Computed values

We ran DFT-PBEsol on a monoclinic La3AgO6(110) slab (space group P2/m) (12.7 Å film) and found that its IP is 5.46 eV.
We ran DFT (r2SCAN) on an orthorhombic CsYbI3(100) slab (space group Pnma) (8.6 Å film) (remark: doubtful) and found that its IP is 3.39 eV.
When a two-dimensional crystal of trigonal SbSeCl (space group P3m1) (1 layer) is calculated with DFT (LDA) (remark: doubtful), the IP is 5.87 eV.
We ran DFT (r2SCAN) on a monoclinic CdZn2S3(010) slab (space group Cc) (17.6 Å film) and found that its IP is 6.21 eV.
We ran hybrid DFT (HSE06) on the (11-20) surface of Li3CuCl4 (space group R3m) (9.5 Å film) and found that its IP is 6.14 eV.
When a two-dimensional crystal of monoclinic InGa5Te4S2 (space group Cm) (1 layer) is calculated with HISS (remark: doubtful), the IP is 6.05 eV.
When a monoclinic Mg2C3(100) slab (space group C2/m) (18.6 Å film) is calculated with DFT (r2SCAN), the IP is 4.05 eV.
We ran HSE06@PBE on a (001) film of KHgSe (about 7 Å thick (on the ordered crystal's own axes)) and found that its IP is 3.62 eV.